First-principles data

formula	space group	case	theory	remark	result
C	Fd-3m	Ni on C's site, charge -2, spin 1, about C3v symmetry, nucleus: C with 4 C at 1.52 to 1.55 Å, 3.97 Å from the atom with the most spin, mean of 3 alike	r²SCAN on HSE06 geometries	in a test radical the isotropic part was over 25% off the all-electron value	A_iso(¹³C) 6.64 MHz; dipolar ¹³C hyperfine coupling constant T (A∥ = a_iso + 2T) 0.79 MHz
4H-SiC	P63mc	Mg on Si's site next to Mg on Si's site, 4H polytype, charge +1, spin 5/2, on the hexagonal site of Si and the quasi-cubic site of Si, about Cs symmetry, nucleus: C with 2 Si at 1.81 to 1.82 Å and 2 Mg at 2.06 to 2.08 Å, with the most spin	DD-PBE0 on HSE06 geometries	-	A_iso(¹³C) 7.07 MHz; dipolar ¹³C hyperfine coupling constant T (A∥ = a_iso + 2T) 9.51 MHz; Voronoi spin population of the atom 0.645 electrons